Computed values

compound  symmetry  system  functional  remark  result
hexagonal Y₂AsSb  P6₃/mmc  (112̄0) slab, 10.4 Å thick  DFT-PBEsol  -  workfunction 3.89 eV
cubic AgBC₄P₄  P4̄3m  -  DFT (r2SCAN)  -  CBM effective mass 1.81 m_e
D019 WIr₃  P6₃/mmc  palladium incorporated on the tungsten sublattice, sublattice concentration 1/6  PBEsol+DMFT  -  largest persistent d-electron local moment in the paramagnet 0.078 Bohr magnetons; highest instantaneous on-site magnetic moment of the d electrons 0.805 Bohr magnetons
orthorhombic In₃Al₃P₅As  Pmm2  -  hybrid DFT (HSE06)  -  calculated maximum gap around the Fermi energy 1.972 eV; calculated energy separation between the highest filled and lowest empty states 1.972 eV
monoclinic MgCd₂ZnSe₄  Pm  neutral zinc vacancy, supercell size: 32 atoms  hybrid DFT (HSE06)  -  calculated energy separation between the highest filled and lowest empty states 0.000 eV
monoclinic BaHBr₂  P2/m  neutral oxygen at an interstitial site, supercell size: 32 atoms  sX-LDA  -  calculated maximum gap around the Fermi energy 5.210 eV; calculated energy separation between the highest filled and lowest empty states 5.210 eV
tetragonal Ti₃Co₅Al₂  P4/mmm  (110) slab, 4.1 Å thick  DFT (r2SCAN)  doubtful  net magnetic moment μ 0.24 Bohr magnetons per atom
hexagonal Y₅Si₃  P6₃/mcm  tungsten incorporated on the silicon sublattice, sublattice concentration 1/12  hybrid DFT (HSE06)  -  electronic density of states near the Fermi level (within about 0.4 eV) 0.455 states/eV per atom
rhombohedral Ta₂CSb₂  R3̄m  two-dimensional crystal, N = 3 layers  optB88-vdW  doubtful  workfunction 4.53 eV
monoclinic KGeCl₃ (potassium trichlorogermanate)  P2₁/m  antimony incorporated on the germanium sublattice, sublattice concentration 1/6  DFT (r2SCAN)  -  substitutional energy 1.33 eV
monoclinic La₃Pt₄Ge₂  C2/m  (001) slab, 16.5 Å thick  r²SCAN+SOC  -  workfunction 3.60 eV
Ba2Zn2SiSn  P-6m2  (11-20) surface, 4.5 Å film  DFT-PBEsol  -  valence band maximum below the vacuum level 3.02 eV
tetragonal BaAu₂AlSn  P4/nmm  neutral tin antisite on the gold site (4-fold site), 30-atom supercell, elemental reference states  hybrid DFT (HSE06)  doubtful: it includes the strain energy of another functional's geometry  formation enthalpy 0.44 eV
La2PtSe  R-3m  (10-10) surface, 12.0 Å film  HSE03  -  workfunction 3.21 eV
trigonal Mg₂Al₂Se₃Te₂  P3̄m1  two-dimensional crystal, 1-layer slab  PBEsol+D3(BJ)  -  harmonic mean of the directional hole effective masses 0.466 m_e
trigonal Cs₂CoS₂F  P3̄m1  neutral cobalt antisite on the sulfur site, 24-atom supercell, elemental reference states  r²SCAN+rVV10  doubtful: it includes the strain energy of another functional's geometry  formation enthalpy 2.74 eV